ordered Ge0.375Si0.625 in #156, V_{Si}^{0} center (site 4 of 5), 32-atom cell
functional: DFT-PBE
mean outward shift of the defect site's first shell of neighbours: -0.088 Å
largest shift of a host atom: 0.240 Å

HfTiO4 in Pc, neutral Ti vacancy, 24-atom cell
functional: DFT-PBEsol
mean outward shift of the defect site's first shell of neighbours: 0.160 Å
largest shift of a host atom: 0.440 Å

SiS2-type beryllium dibromide, V_{Br}^{0} center, 30-atom cell
functional: r²SCAN+D3(BJ)
mean outward shift of the defect site's first shell of neighbours: 0.010 Å
largest shift of a host atom: 0.346 Å

TiNi in #11, V_{Ni}^{0} center, under -1.5% of biaxial strain in the (010) plane, 24-atom cell
functional: DFT-PBE
mean outward shift of the defect site's first shell of neighbours: -0.019 Å
largest shift of a host atom: 0.104 Å

Co6WTa in #187, Ta_{Co}^{0} center (site 2 of 2), 24-atom cell
functional: DFT-PBEsol
mean outward shift of the defect site's first shell of neighbours: 0.060 Å
largest shift of a host atom: 0.185 Å

PdPt6Li in #123, V_{Li}^{0} center, 32-atom cell
functional: DFT-PBE
mean outward shift of the defect site's first shell of neighbours: -0.025 Å
largest shift of a host atom: 0.026 Å

Mo2WTaP4 in #38, W_{Mo}^{0} center (site 1 of 2), 24-atom cell
functional: DFT-PBEsol
mean outward shift of the defect site's first shell of neighbours: 0.003 Å
largest shift of a host atom: 0.005 Å

TaWTe4 in P-6m2, neutral W vacancy, 24-atom cell
functional: rev-vdW-DF2
mean outward shift of the defect site's first shell of neighbours: -0.064 Å
largest shift of a host atom: 0.151 Å

aluminum orthoarsenate in #82, V_{O}^{0} center, 30-atom cell
functional: DFT-PBEsol
mean outward shift of the defect site's first shell of neighbours: -0.246 Å
largest shift of a host atom: 0.546 Å

CoKO2 in #67, V_{K}^{0} center, 32-atom cell
functional: DFT (LDA)
mean outward shift of the defect site's first shell of neighbours: 0.071 Å
largest shift of a host atom: 0.121 Å

silicon(IV) oxide in #5, V_{O}^{0} center (site 5 of 5), 24-atom cell
functional: DFT-PBE
mean outward shift of the defect site's first shell of neighbours: -0.188 Å
largest shift of a host atom: 0.286 Å

VGaC2 in #160, Vac_{C}^{0} center (next to 3 Ga and 1 V), 28-atom cell
functional: DFT-PBE
mean outward shift of the defect site's first shell of neighbours: -0.084 Å
largest shift of a host atom: 0.093 Å

NbTiSi4 in #22, Si_{Nb}^{0} center, 36-atom cell
functional: DFT-PBE
mean outward shift of the defect site's first shell of neighbours: 0.018 Å
largest shift of a host atom: 0.080 Å

HfTiN2 in P4/mmm, neutral N vacancy (next to 4 Hf and 2 Ti), 32-atom cell
functional: DFT-r2SCAN
mean outward shift of the defect site's first shell of neighbours: 0.009 Å
largest shift of a host atom: 0.013 Å

Mg2STe in P3m1, neutral Te vacancy (site 1 of 2), 32-atom cell
functional: DFT-PBEsol
mean outward shift of the defect site's first shell of neighbours: 0.036 Å
largest shift of a host atom: 1.494 Å

beta-MgCl2 in P-3m1, neutral Mg vacancy, 27-atom cell
functional: PBE+D3(BJ)
mean outward shift of the defect site's first shell of neighbours: 0.061 Å
largest shift of a host atom: 0.063 Å

ordered InP0.5As0.5 in #1, In_{As}^{0} center (site 3 of 3), 24-atom cell
functional: DFT-PBEsol
mean outward shift of the defect site's first shell of neighbours: 0.110 Å
largest shift of a host atom: 0.197 Å

wurtzite indium monophosphide in #186, V_{In}^{0} center, 36-atom cell
functional: DFT-PBE
mean outward shift of the defect site's first shell of neighbours: -0.131 Å
largest shift of a host atom: 0.162 Å

Al6Se5S in #8, V_{Al}^{0} center (site 6 of 6), 36-atom cell
functional: PBE+D3(BJ)
mean outward shift of the defect site's first shell of neighbours: -0.669 Å
largest shift of a host atom: 1.196 Å

NbWSe3Te in P3m1, neutral Se vacancy (site 2 of 3), 24-atom cell
functional: rVV10
mean outward shift of the defect site's first shell of neighbours: 0.220 Å
largest shift of a host atom: 0.327 Å

MoWSTe3 in #156, V_{Te}^{0} center (site 2 of 3), 24-atom cell
functional: rev-vdW-DF2
mean outward shift of the defect site's first shell of neighbours: -0.094 Å
largest shift of a host atom: 0.120 Å

TiHfGeSi3 in #5, Hf_{Ge}^{0} center, 36-atom cell
functional: DFT-PBEsol
mean outward shift of the defect site's first shell of neighbours: 0.057 Å
largest shift of a host atom: 0.150 Å

MgSnSb2 in R3m, neutral Sn vacancy, 28-atom cell
functional: DFT-PBEsol
mean outward shift of the defect site's first shell of neighbours: -0.672 Å
largest shift of a host atom: 2.428 Å

Ge5SiN8 in R-3m, neutral Ge vacancy (6-fold site), 28-atom cell
functional: DFT-PBEsol
mean outward shift of the defect site's first shell of neighbours: 0.135 Å
largest shift of a host atom: 0.209 Å

In3P2Sb in #156, Sb_{P}^{0} center (site 2 of 2), 24-atom cell
functional: DFT-PBEsol
mean outward shift of the defect site's first shell of neighbours: 0.170 Å
largest shift of a host atom: 0.181 Å

Pt3S2Se4 in #164, V_{Se}^{0} center (site 2 of 2), 36-atom cell
functional: PBE+D3(BJ)
mean outward shift of the defect site's first shell of neighbours: -0.024 Å
largest shift of a host atom: 0.071 Å

Ge2SiN4 in #74, Ge_{Si}^{0} center, 28-atom cell
functional: DFT-PBE
mean outward shift of the defect site's first shell of neighbours: 0.070 Å
largest shift of a host atom: 0.084 Å

GaMo2C MAX phase, V_{Mo}^{0} center, 32-atom cell
functional: DFT-PBEsol
mean outward shift of the defect site's first shell of neighbours: -0.100 Å
largest shift of a host atom: 0.102 Å

Mo2WNbSe8 in #25, V_{Mo}^{0} center (site 1 of 2), 24-atom cell
functional: r²SCAN+D3(BJ)
mean outward shift of the defect site's first shell of neighbours: -0.005 Å
largest shift of a host atom: 0.070 Å

Al3Ga3PSb5 in #156, V_{Ga}^{0} center (site 2 of 3), 36-atom cell
functional: DFT (LDA)
mean outward shift of the defect site's first shell of neighbours: -0.405 Å
largest shift of a host atom: 0.411 Å

ordered Ge0.125Si0.875 in #6, V_{Si}^{0} center (site 5 of 7), 32-atom cell
functional: DFT-PBEsol
mean outward shift of the defect site's first shell of neighbours: -0.385 Å
largest shift of a host atom: 0.625 Å

SnRbCsBr6 in #216, Rb_{Cs}^{0} center, 36-atom cell
functional: DFT-PBEsol
mean outward shift of the defect site's first shell of neighbours: -0.025 Å
largest shift of a host atom: 0.027 Å